Calculations on Cd$_4$ZnHgTe$_6$ (P1) with N12-SX (remark: doubtful: it includes the strain energy of another functional's geometry) yield a mixing enthalpy with respect to Cc Cd$_2$HgTe$_3$ and Cc Cd$_2$ZnTe$_3$ of 2.036 meV atom⁻¹.